free-standing (001) slab of antipolar orthorhombic (Pbca) Hf<sub>0.5</sub>Zr<sub>0.5</sub>O<sub>2</sub> with 6 cation layers, Miller indices referred to a 10.0 × 5.2 × 5.1 Å cell, alternating Hf and Zr planes, under -1.5% biaxial strain, clean surfaces by PBEsol on r2SCAN+rVV10 geometries (remark: not checked against measurements; it may have no barrier to the lower form; only metastable) → surface formation energy (mean of both faces, relative to the equally strained crystal) 1.7 J/m², energy relative to the unstrained bulk monoclinic (P21/c) phase 512.1 meV per cation, vacuum-level difference ΔE<sub>vac</sub> between the two sides (absolute value) 0.00 eV
6-cation-layer CeO<sub>2</sub>(100) slab (fluorite, Fm-3m) in vacuum, relaxed in-plane lattice parameters, as-cut surface areas, clean surfaces by r2SCAN on r2SCAN+rVV10 geometries (remark: not checked against measurements) → surface formation energy (mean of both faces) 1.5 J/m², energy referenced to bulk c-fluorite (Fm-3m) 467.4 meV per cation, vacuum-level difference ΔE<sub>vac</sub> between the two sides (absolute value) 0.00 eV
substrate-free film of 6 cation layers cut parallel to (100) from crystalline TiO<sub>2</sub> of the α-PbO<sub>2</sub> structure type (Pbcn), indexed with a = 4.5 Å, b = 5.5 Å, c = 4.9 Å, coverage of 1 H<sub>2</sub>O per 27 Å² on each surface by PBEsol on r2SCAN+rVV10 geometries (remark: the same calculation in r2SCAN+rVV10 missed its lab check) → surface formation energy (mean of both faces, relative to the crystal and free H2O at 0 K) 0.5 J/m², adsorption energy per H<sub>2</sub>O relative to the bare film (negative if favorable) -1.367 eV
a free-standing (10-10) film of 12 cation layers cut from α (corundum, R-3c) Al2O3, indexed on a 4.8 × 4.8 × 13.0 Å cell, with 2 × (3 O replaced by 2 N) on each face per 62 Å² cell by PBEsol on r2SCAN+rVV10 geometries (remark: not checked against measurements) → surface formation energy (mean of both faces, relative to the crystal and free NH3 and H2O at 0 K) 5.2 J/m², energy relative to the bulk α (corundum, R-3c) phase and free NH<sub>3</sub> and H<sub>2</sub>O at 0 K 837.2 meV per cation, reaction energy per 3 O replaced by 2 N in the bare film, consuming NH<sub>3</sub> and releasing H<sub>2</sub>O (negative if favorable) 5.636 eV, vacuum-level difference ΔE<sub>vac</sub> between the two sides (absolute value) 0.00 eV
free-standing (110)-cut membrane of rutile-structured SnO<sub>2</sub> (P42/mnm) comprising 4 cationic layers, 2×1 cell, 1 × (3 O replaced by 2 N) on each face per 43 Å² cell by PBEsol on r2SCAN+rVV10 geometries (remark: not checked against measurements) → surface formation energy (mean of both faces, relative to the crystal and free NH3 and H2O at 0 K) 2.3 J/m², relative energy with respect to bulk rutile (P42/mnm) and isolated NH<sub>3</sub> and H<sub>2</sub>O molecules at 0 K 770.9 meV per cation, reaction energy per 3 O replaced by 2 N in the bare film, consuming NH<sub>3</sub> and releasing H<sub>2</sub>O (negative if favorable) 3.118 eV, vacuum-level difference ΔE<sub>vac</sub> between the two sides (absolute value) 0.00 eV